When amorphous Ti₀.₇₆Zn₀.₁₇Ta₀.₀₇O₁.₈₇ is calculated with r2SCAN+rVV10 (remark: a learned potential made the glass; this method failed its lab check; its conductivities tend to be low), the κAF at 600 K is 1.32 W m⁻¹ K⁻¹.

We ran r2SCAN+rVV10 on amorphous Zn₀.₆₂W₀.₂Ge₀.₁₈O₁.₅₈ (remark: a learned potential made the glass; this method failed its lab check; its conductivities tend to be low) and found that its κAF at 100 K is 0.394 W m⁻¹ K⁻¹, its κAF at 150 K is 0.498 W m⁻¹ K⁻¹, its κAF at 200 K is 0.565 W m⁻¹ K⁻¹, its κAF at 250 K is 0.611 W m⁻¹ K⁻¹, its κAF at 400 K is 0.686 W m⁻¹ K⁻¹ and its κAF at 500 K is 0.709 W m⁻¹ K⁻¹.

We ran r2SCAN+rVV10 on amorphous Hf₀.₇₈Ta₀.₂₂O₂.₁₁ (remark: a learned potential made the glass; this method failed its lab check; its conductivities tend to be low) and found that its κAF at 600 K is 0.961 W m⁻¹ K⁻¹.

We ran r2SCAN+rVV10 on amorphous Ta₀.₃₁Ge₀.₃Si₀.₂₄Nb₀.₁₅O₂.₂₃ (remark: a learned potential made the glass; the cells have voids; this method failed its lab check; its conductivities tend to be low) and found that its κAF at 100 K is 0.353 W m⁻¹ K⁻¹, its κAF at 150 K is 0.458 W m⁻¹ K⁻¹, its κAF at 200 K is 0.527 W m⁻¹ K⁻¹, its κAF at 250 K is 0.578 W m⁻¹ K⁻¹, its κAF at 400 K is 0.669 W m⁻¹ K⁻¹ and its κAF at 500 K is 0.701 W m⁻¹ K⁻¹.

We ran r2SCAN+rVV10 on amorphous Zr₀.₅Bi₀.₃₇Ti₀.₁₃O₁.₈₁ (remark: a learned potential made the glass; this method failed its lab check; its conductivities tend to be low) and found that its κAF at 600 K is 0.855 W m⁻¹ K⁻¹.

We ran r2SCAN+rVV10 on amorphous Ge₀.₀₇Sb₀.₃₂Se₀.₆₁ (remark: a learned potential made the glass; this method failed its lab check; its conductivities tend to be low) and found that its κAF at 100 K is 0.148 W m⁻¹ K⁻¹, its κAF at 150 K is 0.158 W m⁻¹ K⁻¹, its κAF at 200 K is 0.162 W m⁻¹ K⁻¹, its κAF at 250 K is 0.164 W m⁻¹ K⁻¹, its κAF at 400 K is 0.167 W m⁻¹ K⁻¹ and its κAF at 500 K is 0.167 W m⁻¹ K⁻¹.

When amorphous Hf₀.₃₇La₀.₃₁Al₀.₂₅Ta₀.₀₇O₁.₇₅ is calculated with r2SCAN+rVV10 (remark: a learned potential made the glass; this method failed its lab check; its conductivities tend to be low), the κAF at 600 K is 0.873 W m⁻¹ K⁻¹.

We ran r2SCAN+rVV10 on amorphous silicon calcium oxynitride (Ca/(Si+Ca) = 0.31, N/(N+O) = 0.5) (remark: a learned potential made the glass; this method failed its lab check; its conductivities tend to be low) and found that its κAF at 600 K is 1.17 W m⁻¹ K⁻¹.